According to r2SCANh, LaAgO2 in P63/mmc has a volume of 19.4 Å³/atom.
At the r2SCAN level, AgO6Pb2Re in P-1 shows a volume of 18.0 Å³/atom.